Computed values

We ran r²SCAN on the recoil ejection of Hf from the surface of monoclinic HfO<sub>2</sub>(-111), initially bare, with O replaced by 2 Cl at 3.1 per nm² (outward kick perpendicular to the surface on the Hf atom (4 Hf-O plus 2 Hf-Cl surface bonds, 2.33 Å below the top atom), 1.31 nm² supercell at 0 K) (remark: not checked against measurements) and found that its neutral Hf removal energy at frozen geometry is 23.28 eV.